DFT results

## monoclinic Nb6C5, vanadium replacing Nb (site 1 of 2), substitution level 1/18
r2SCAN+SOC results
remark: doubtful: it includes the strain energy of another functional's geometry
ΔE_sub: 0.5 eV

## platinum(II) sulfide in No. 84, point defect B(Pt) (site 1 of 3), substitution level 1/16
GGA-PBEsol results
ΔE_sub: 2.7 eV

## TiMo3Ga2C2 in No. 156, point defect Nb(Mo) (site 2 of 3), substitution level 1/12
MACE-MPA-0 (machine-learned potential) results
ΔE_sub: -0.9 eV

## C15 NbCo2 in No. 227, point defect Hf(Co), substitution level 1/16
r²SCAN results
ΔE_sub: 0.5 eV

## La8Rh5Ag in No. 82, point defect Ir(Rh) (site 2 of 2), substitution level 1/10
LDA results
remark: doubtful: it includes the strain energy of another functional's geometry
ΔE_sub: -0.1 eV

## ordered CaMg0.5Zn1.5 in No. 194, point defect Ag(Mg), substitution level 1/6
GGA-PBEsol results
ΔE_sub: -0.4 eV

## BaIrGe3 in No. 107, point defect Ga(Ge) (4-fold site), substitution level 1/15
PET-OMat-S (machine-learned potential) results
ΔE_sub: 0.0 eV

## Ba2SrWO6 in C2/m, Se substituting for O (5-fold site), 1 in 24
HSE results
ΔE_sub: 3.5 eV

## CsMg2Zn2As3 in No. 115, point defect Sr(Cs), substitution level 1/4
AM05 results
remark: doubtful: it includes the strain energy of another functional's geometry
ΔE_sub: 0.3 eV

## MgNiO2 in No. 47, point defect Fe(Ni), substitution level 1/8
GGA-PBEsol results
ΔE_sub: -0.2 eV

## ZrTiTa2N4 in Pmm2, Pb substituting for Ti, 1 in 4
BEEF-vdW results
remark: doubtful: it includes the strain energy of another functional's geometry
ΔE_sub: 6.9 eV

## Pt4Pd5In4 in No. 2, point defect Ga(In), substitution level 1/8
GGA-PBEsol results
ΔE_sub: -0.2 eV

## La2Au4CuGa3 in P-4m2, Cd substituting for Au (site 2 of 3), 1 in 16
HSE results
ΔE_sub: 0.5 eV

## Nb2Fe3Co in No. 166, point defect Pt(Co), substitution level 1/4
MS-B86bl results
remark: doubtful: it includes the strain energy of another functional's geometry
ΔE_sub: -0.7 eV

## ZrPd3Ge2 in No. 26, point defect Al(Ge) (next to 8 Pd and 1 Zr), substitution level 1/8
GGA-PBEsol results
ΔE_sub: -0.5 eV

## YRhPtSi2 in Cmme, Ca substituting for Y, 1 in 6
GGA-PBEsol results
ΔE_sub: 0.8 eV

## hcp Al in P63/mmc, Zn substituting for Al, 1 in 48
HSE results
remark: doubtful
ΔE_sub: 0.2 eV

## Nb2PtPd9 in No. 123, point defect In(Pd) (site 3 of 4), substitution level 1/18
MS0 results
remark: doubtful: it includes the strain energy of another functional's geometry
ΔE_sub: 1.6 eV

## CaRuPtSi2 in No. 119, point defect Ge(Si), substitution level 1/10
PET-OMat-S (machine-learned potential) results
ΔE_sub: 0.5 eV

## Sr4Nb3O10 in No. 139, point defect Ba(Sr) (9-fold site), substitution level 1/8
r2SCAN+SOC results
remark: doubtful: it includes the strain energy of another functional's geometry
ΔE_sub: 0.2 eV

## Ba3W2O9 in No. 167, point defect Hf(Ba), substitution level 1/6
LDA results
remark: doubtful: it includes the strain energy of another functional's geometry
ΔE_sub: 3.2 eV

## fcc ruthenium, point defect Cu(Ru), substitution level 1/27
PET-OMat-S (machine-learned potential) results
ΔE_sub: 0.6 eV

## Mg3Ga2Si3N8 in No. 81, point defect Ni(Ga) (site 1 of 2), substitution level 1/4
GGA-PBEsol results
ΔE_sub: 3.3 eV

## φ-AgIn2 in No. 140, point defect Sc(Ag), substitution level 1/8
r²SCAN results
ΔE_sub: -0.5 eV

## potassium metathioborate in No. 167, point defect Cs(K), substitution level 1/6
r²SCAN results
ΔE_sub: 0.0 eV

## Ta4Al3 in No. 191, point defect W(Ta) (8-fold site), substitution level 1/16
GGA-PBEsol results
ΔE_sub: 0.4 eV

## Mg2ZnO3 in P42/mmc, Hg substituting for Zn, 1 in 8
r2SCAN+SOC results
ΔE_sub: 2.9 eV

## scheelite-type barium tungstate, point defect Ru(W), substitution level 1/8
r²SCAN results
remark: doubtful: two programs disagree under PBEsol
ΔE_sub: 6.4 eV

## TaNb2AlB8 in No. 191, point defect Ti(Ta), substitution level 1/4
MACE-MPA-0 (machine-learned potential) results
ΔE_sub: -1.4 eV

## KSnH in P-1, As substituting for Sn, 1 in 12
TM results
remark: doubtful: it includes the strain energy of another functional's geometry
ΔE_sub: 0.3 eV

## wurtzite-stannite Cu2HgGeS4 in Pmn21, Si substituting for Ge, 1 in 4
r²SCAN results
ΔE_sub: -0.9 eV

## ordered YAs0.5Sb0.5 in No. 166, point defect Hf(Y), substitution level 1/14
optPBE-vdW results
remark: doubtful: it includes the strain energy of another functional's geometry
ΔE_sub: 1.5 eV